DFT results

Task: estimate the r²SCAN on r²SCAN+rVV10 geometries result for a free-standing (101) slab of polar orthorhombic (Pca21) ZrO$_2$ with 8 cation layers (polar axis c, in-plane lattice relaxed, with areas as cut, bare, faces named by its polarization as cut) (remark: not checked against measurements; the film left that phase as it relaxed, and what it became depends on the search).
Answer: excess energy per surface area (mean of both faces, relative to the crystal) 1.798 J/m², energy relative to the bulk monoclinic (P21/c) phase 570.1 meV per cation and vacuum level at the polarization's positive face minus that at its negative face -1.05 eV

Task: estimate the r²SCAN on HSE06 geometries result for Y$_{Hf}$ in m-HfO$_2$ (charge +1, spin 1, about C1 symmetry, nucleus: O with 2 Hf at 2.04 to 2.25 Å and 1 Y at 2.27 Å, 2.81 Å from the atom with the most spin) (remark: a lower, rearranged state exists; in a test radical the isotropic part was over 25% off the all-electron value).
Answer: isotropic ¹⁷O hyperfine coupling a -39.6 MHz and axial ¹⁷O hyperfine coupling b (A∥ = a + 2b) -32.7 MHz

Task: estimate the HISS result for V$_{Hf}$ in zircon-type HfSiO$_4$ (net spin 0 μB at charge -2 and 1 μB at charge -3) (remark: one charge is never the lowest (negative U)).
Answer: mass-weighted displacement ΔQ between the charge states (-2/-3) 6.26 amu^½ Å and largest displacement of an atom between the charge states (-2/-3) 0.87 Å

Q: What does hybrid DFT (HSE06) give for V$_{N}$-P$_{Si}$ in beta-Si$_3$N$_4$ (in its lowest form at each charge) (remark: not checked against measurements)?
A: The relaxation volume (charge 0) is -3.8 Å³, the slope of the formation energy with tensile biaxial strain in the (001) plane (charge 0) is 229 meV/%, the slope of the formation energy with tensile strain under uniaxial stress along [100] (charge 0, minimum over orientations) is 29 meV/% and the slope of the formation energy with tensile strain under uniaxial stress along [100] (charge 0, maximum over orientations) is 97 meV/%.

Task: estimate the r²SCAN-D4//ωB97X-D3(BJ) result for gaseous TeOF3 (name: trifluorooxotellurium) (remark: this method's mean absolute error is over its lab check's limit).
Answer: adiabatic electron affinity 4.52 eV

Task: estimate the r²SCAN-D4//PBE0-D3(BJ) result for the gas-phase reaction Ir(MeCp)(chd) → Ir(MeCp) + chd (chd: 1,3-cyclohexadiene) (remark: not checked against measurements).
Answer: bond dissociation enthalpy at 298 K 453.4 kJ/mol

Q: What does LAK ΔSCF on r²SCAN geometries give for the O atom (of those within 4 Å) whose 1s level changes most at an O vacancy holding one H (charge -1; with two electrons trapped on metals) in amorphous 3:1:1 indium-gallium-zinc oxide (remark: not checked against measurements; a learned potential made the glass; without the cell's charged background, about 0.2 eV higher per unit of positive charge; most sites may ionize in a larger cell; some sites include a lasting rearrangement of the glass; most sites are probably less stable than at charge +1)?
A: The core-level O 1s binding-energy shift (relative to its element's mean in the defect-free film, mean over 9 sites) is -0.49 eV, the core-level O 1s binding-energy shift (relative to its element's mean in the defect-free film, lowest of 9 sites) is -1.41 eV and the core-level O 1s binding-energy shift (relative to its element's mean in the defect-free film, highest of 9 sites) is 0.33 eV.

Task: estimate the r²SCAN+rVV10 result for Y:ZrO$_2$ in the antipolar Pbca phase, 6.25 cation% Y, with compensating V_O on 1.56% of O sites (stress-free, one quasi-random Zr30Y2O63 cell).
Answer: shortest edge of the pseudocubic cell 5.049 Å, middle edge of the pseudocubic cell 5.112 Å and longest edge of the pseudocubic cell 5.271 Å